At the rev-vdW-DF2 level, Cu(CH3CH(CH2)CH3) adsorbed on Al-terminated θ-CuAl2(001) shows a minimum Cu-Cu bond length between adsorbate and surface of 2.42 Å, a minimum bond length from adsorbed-species copper to surface aluminum of 2.56 Å, a length of the Cu–C bond in the adsorbed state of 1.97 Å and an intra-adsorbate C–C bond length of 1.53 Å. At the r²SCAN-D4/SMD//B3LYP-D4 level, the aqueous cleavage of the Si-Si bond of SiH3-SiH3 (a cluster model of silicon) by water (microsolvated by 3 additional waters, in pure water, direct adduct-free channel) (remark: this method missed its lab check) shows a complexation free energy at 25 °C (reactant complex minus separated reactants) of 17.8 kJ mol⁻¹, a Gibbs energy of the first transition state relative to the separated reactants (Si-O forms, Si-Si breaks and 2 H transfers, 25 °C) of 124.6 kJ/mol, a relative free energy of the post-cleavage intermediate carrying a new group on its center (25 °C, sum of isolated reactants set to zero) of 99.7 kJ mol⁻¹ and a Gibbs free energy of the product complex relative to the separated reactants at 25 °C of -50.1 kJ mol⁻¹. According to r²SCAN+rVV10//rev-vdW-DF2, the splitting of surface-bound SiH₂SiH₂ into 2 surface-bound SiH₂ fragments on silicon-terminated Mo₃Si(110) (remark: the same calculation in rev-vdW-DF2 missed its lab check; a lower path, on which other bonds change too, may exist) has a barrier height from the adsorbed reactant to the transition state of 0.87 eV. According to DD-PBE0 on HSE06 geometries, a Zn-vacancy complex (V(Si)–Zn(Si)) in Si (charge -1, spin 1/2, about Cs symmetry, nucleus: Zn with 6 Si at 2.72 to 2.78 Å, part of the defect, 2.78 Å from the atom with the most spin) (remark: the isotropic part lacks core polarization) has an a_iso(⁶⁷Zn) of -32.9 MHz and an axial component (A∥ − A_iso)/2 of the ⁶⁷Zn hyperfine tensor of 1.93 MHz. According to HISS, nitrogen incorporated in place of oxygen in a low-density amorphous InGaZnO₄ network (mass density 5.53 g/cm³) (O site originally coordinated by four In atoms at 2.13, 2.16, 2.22 and 2.34 Å) (remark: a learned potential made the glass; not checked against measurements, and a related check on crystals missed; one site in one model) has an Ec − ε(+/−) of 1.37 eV and an ε(+/−) − Ev of 1.92 eV. At the LC-ωPBE-D3(BJ)/SMD//B3LYP-D4 level, the aqueous oxidation of the Si-Si bond of SiH(SiH3)2-SiH3 (a cluster model of silicon) by H2O2 with NH3 (3 further explicit waters, etchant at 1 mol/L, its parts already together, multistep oxidation) (remark: this method missed its lab check) shows a complexation free energy at 25 °C (reactant complex minus separated reactants) of 27.5 kJ mol⁻¹, a Gibbs energy of activation Δ‡G for TS1 measured from the isolated reactants (formation of the Si-O bond, 25 °C) of 56.2 kJ mol⁻¹, an intermediate Gibbs free energy w.r.t. reactants at infinite separation (unbroken bond, 25 °C) of 47.7 kJ mol⁻¹, a ΔG(TS2) vs. separated reactants (Si–O formation, Si–Si and O–O scission, H transfer, 25 °C) of 114.4 kJ mol⁻¹ and a Gibbs free energy of the product complex relative to the separated reactants at 25 °C of -442.8 kJ mol⁻¹. At the r²SCAN level, amorphous indium gallium zinc oxide (In:Ga:Zn = 1:3:6 in atomic ratio) with interstitial oxygen (at a site where it rests at charge 0 as a peroxide ion, with O bonded to Zn at 1.97 Å, In at 2.19 Å, and O bonded to Ga at 1.86 Å, Zn at 2.13 Å, Zn at 2.23 Å) (remark: a learned potential made the glass; not checked against measurements, and a related check on crystals missed; a single hole may be bound too weakly; one site in one model; a lower form of another sort isn't counted) shows an effective correlation energy U_eff of -0.48 eV. At the PBE0-D3(BJ) level, gaseous Li(EtCp) shows a dipole moment of 3.77 D, a HOMO eigenvalue of -5.77 eV, a calculated HOMO/LUMO gap, ΔEH-L of 5.01 eV, a zero point energy of 370.4 kJ mol⁻¹, a standard absolute molar entropy, 298 K of 348 J/(mol K) and a strongest infrared absorption peak, harmonic wavenumber of 780 cm-1. According to r²SCAN, 3C-SiC (F-43m) with As on 6.25% of the C sites (3.0×10²¹ cm⁻³) (periodic array of neutral dopants, at the undoped r2SCAN lattice, no spin-orbit coupling) (remark: the same calculation in HSE06 missed its lab check) has an electron effective mass from the plasma frequency of 0.404 m₀ and an unscreened plasma energy ħω_p of 3.21 eV. According to CCSD(T)//ωB97X-D3(BJ), the S⁺ + Pb + 2e⁻ channel in the electron ionization of gas-phase PbS (remark: not checked against measurements; an atom's spin-orbit lowering may be too small) has a thermodynamic threshold energy at 0 K of 14.06 eV. According to B2GP-PLYP-D3(BJ)//ωB97X-D3(BJ), the gas-phase dissociative ionization e⁻ + GaH3(thf) → GaH3 + THF⁺ + 2 e⁻ (thf: tetrahydrofuran) (remark: not checked against measurements) has a thermodynamic threshold energy at 0 K of 10.09 eV. At the GGA-PBEsol level, diffusion of Al-site Zn via Al vacancies in AlN (path: the lowest for long-range travel within one plane, charge -4) (remark: the pair may not be bound; a rival form or path lies close; not checked against measurements) shows a minimum eigenvalue of ΔPij = Pij(saddle) − ⟨Pij(ground state)⟩, averaged over orientations, P being the elastic dipole tensor (positive for expansion) of -11.3 eV, a middle principal value of the elastic dipole difference between the transition state and the orientational average of the ground state, positive for expansion of 0.2 eV and a largest principal value of the saddle-point elastic dipole tensor relative to the orientationally averaged ground-state dipole tensor (positive for lattice expansion) of 4.1 eV. According to r²SCAN, Cl on O's site next to a vacancy of Zr in monoclinic ZrO2 (space group P21/c) (in its lowest form at each charge) (remark: not checked against measurements) has a minimum principal component of the elastic dipole tensor, charge state -3, Fermi level at the valence band maximum (positive for expansion) of 5.1 eV, an elastic dipole tensor, middle principal component, q = -3, EF at VBM, positive if the defect expands the lattice of 8.6 eV and a largest principal elastic dipole component, q = -3, Fermi level referenced to and set at the VBM (positive sign for lattice dilation) of 19.6 eV. At the ωB97M-V/SMD//B3LYP-D4 with 12 explicit outer waters level, the aqueous equilibrium [Ir(NH3)2(H2O)4]³⁺ + NH3 ⇌ [Ir(NH3)3(H2O)3]³⁺ + H2O (remark: this method missed its lab check; the method's mean absolute error on like measurements is 1.8 log units) shows a log₁₀ K_bind (25 °C) of 11.8 and a standard Gibbs free energy of reaction at 25 °C of -67.4 kJ mol⁻¹. According to PBEsol ΔSCF on r²SCAN+rVV10 geometries, an S atom (bonded to H and C, and to 2 Ru of the surface) of intact adsorbed MeSH on Ru(0001) (clean surface) (adsorption density 0.99 nm⁻²) (remark: its lab check passed, but had no case like this; at best metastable, as a reacted form is lower) has a S 2p3/2 BE (vs. EF, one-point calibration to experiment) of 164.12 eV. At the RPBE level, the Σ5 (430)/(100)[001] asymmetric tilt grain boundary in bcc Nb (remark: not checked against measurements; may depend on the cell's size) shows an ideal work of separation of 3.03 J/m². According to HISS, the •Ge≡Ge3 defect near the GeO₂/Ge(001) interface (0.9 Å into the Ge from interface 1, total charge 0, reaction: Ge-H + H2O → Ge-OH + H2) (remark: one path at one site in one model; not checked against measurements) has an IS energy vs. isolated neutral passivated site + H₂O(g) of 0.02 eV and a saddle-point energy measured from the neutral passivated site and a gas-phase H₂O molecule at infinite separation of 1.94 eV. At the r²SCAN+rVV10 level, the reaction O-H* + Si2H6 → O-SiH3* + SiH4 on amorphous SiO₂ with 4.1 OH/nm² (1.45 nm² surface unit cell) (remark: an unconfirmed saddle; one patch of a glass that a learned potential made; the slab has a lower form) shows a lower bound on the magnitude of the imaginary vibrational frequency at the transition state of 410 cm-1. At the RPBE//rev-vdW-DF2 level, the reaction CH3N(CH2)CHO* → CH3NCHO* + CH2* on Cu(111) (remark: not checked against measurements) shows a reaction energy E_rxn, non-interacting separate adsorbates of 0.47 eV. At the RPBE//rev-vdW-DF2 level, the reaction cyclo[CH(SiCl2)CHCHCHCH]* → (Cp)* + SiCl2* on Si-terminated NiSi2(111) (remark: a much lower path may exist) shows a barrier height from the adsorbed reactant to the transition state of 1.49 eV. At the ωB97X-D3(BJ) level, gaseous Ru(acac)(cod)⁺ (triplet, cation of: (acetylacetonato)(1,5-cyclooctadiene)ruthenium) shows a distance from central Ru to ligand O of 1.985 Å, a smallest ruthenium–carbon internuclear separation (central atom to ligand) of 2.185 Å, a largest Ru–C separation between centre and ligand of 2.200 Å, an O–Ru–O valence angle of 89 degrees, a smallest O-Ru-cod angle of 135 degrees and a largest O-Ru-cod angle of 136 degrees. At the PBE0-D3(BJ)//ωB97X-D3(BJ) level, the gas-phase dissociative electron attachment e⁻ + AlH(OtBu) → Al(OtBu) + H⁻ (remark: not checked against measurements) shows a thermodynamic threshold energy at 0 K of 0.88 eV. According to r²SCAN-D4//ωB97X-D3(BJ), F atom loss from gaseous C₂F₅Cl to form CF₃CFCl (parent molecule: chloropentafluoroethane) (remark: not checked against measurements) has a D_0 of 4.81 eV. At the rev-vdW-DF2//r²SCAN+rVV10 level, the reaction Mo(CO)6 → Mo(CO)5* + CO at a full inhibitor layer of CF3COOH (bound by CF3COOH + NH2* → C2O2F3* + NH3; 3.4 per nm²) on amorphous Si3N4 with 4.3 NH2 and 4.3 NH per nm² (1.16 nm² cell) (remark: not checked against measurements; its edge-sharing tetrahedra may be unusually reactive; one patch of a glass that a learned potential made; the slab has a lower form) shows a reaction energy to the adsorbed products, relative to the separated reactants of 1.29 eV and a reaction energy from the separated reactants to the separated products of 1.40 eV. According to r²SCAN+rVV10 on rescaled rev-vdW-DF2 geometries, Cu in place of one Si atom in the top plane of the Si-terminated tetragonal WSi2(112) surface (remark: the same calculation in rev-vdW-DF2 missed its lab check on pure metals) has an E_sub (Cu replacing Si, solid Cu and Si as references) of 0.67 eV and a seg. energy (ref. like site at depth 4.4 Å, negative favors this site) of -0.95 eV. At the r²SCAN-D4//ωB97X-D3(BJ) level, gaseous (COF)2 (name: oxalyl fluoride) (remark: this method's mean absolute error is over its lab check's limit) shows a vertical IP of 11.86 eV and an adiabatic electron affinity (AEA) of 1.70 eV. At the r²SCAN+rVV10 level, one H2 molecule in Si₄O₅N₂ with an amorphous structure (at one supercell's bottleneck, ringed by 7 Si, 3 N and 4 O atoms and centred 2.16 Å from the nearest atom of the empty host, with a closest H–O contact of 2.17 Å) (remark: not checked against measurements; a learned potential made the glass; the top is approximate, as no saddle converged) shows a permeation energy barrier ΔE_perm (top of the easiest pathway through the glass, with the free gas as zero) of 0.65 eV, a bottleneck energy of the easiest diffusion path through the glass, relative to the most stable site of 0.78 eV and a ZPE correction to the activation energy of permeation of 0.15 eV. According to HSE06 on r²SCAN geometries, an In atom (bonded to 6 O; to 5 O without the defect; 3.96 Å from the defect) at an O vacancy (charge 0; the missing O was bonded to 1 In, 1 Ga and 2 Zn; nearest metals In at 1.4 Å, Zn at 1.8 Å, Zn at 2.6 Å, Ga at 3.0 Å and Ga at 3.6 Å) in amorphous phase of In-Ga-Zn-O with 3:1:2 cation stoichiometry (remark: such values missed their lab check, which had only other elements; a learned potential made the glass) has a ¹¹⁵In NMR quadrupolar coupling parameter C_Q of 147 MHz. At the LAK on r²SCAN geometries level, a Zn atom (bonded to 4 O and 1 H; to 4 O without the defect; 1.85 Å from the defect) at interstitial H (charge -1; as H on metal; nearest metals Zn at 1.6 Å, Zn at 1.9 Å, Zn at 2.6 Å, Ga at 2.8 Å and Zn at 3.2 Å) in amorphous phase of In-Ga-Zn-O with 1:1:2 cation stoichiometry (remark: such values missed their lab check; a learned potential made the glass; usually not the lowest form at this charge) shows a zinc-67 quadrupolar coupling C_Q of 14.9 MHz. At the ωB97M(2)//PBE0-D3(BJ) level, the gas-phase reaction BF3 + H2S → BF2(SH) + HF (remark: not checked against measurements; the barrier from the reactants' complex may be much higher) shows a one-step enthalpic barrier at 298 K, measured from the isolated reactants of 126.2 kJ mol⁻¹. According to r²SCAN, Sb replacing Ge at a full screw dislocation in Ge (space group Fd3̄m, cubic) (Burgers vector 1/2⟨110⟩, line along ⟨110⟩, core structure: glide set, reconstructed with a double period, one defect per 16.1 Å of line) (remark: this method missed its lab check in Si; the clean dislocation would itself be charged) has a segregation energy to the dislocation for charge state +1, sign chosen so that positive means attraction of 0.25 eV. At the HSE06 on r²SCAN geometries level, the 18 Ga atoms in amorphous In-Ga oxide (In:Ga = 3:1) (defect-free, quenched sample 2) (remark: such values missed their lab check; a learned potential made the glass) shows a mean absolute C_Q(⁷¹Ga) (all sites) of 16.0 MHz, a mean absolute ⁷¹Ga C_Q of the 12 GaO4 sites of 17.0 MHz and a mean absolute ⁷¹Ga C_Q of the 6 GaO5 sites of 14.0 MHz.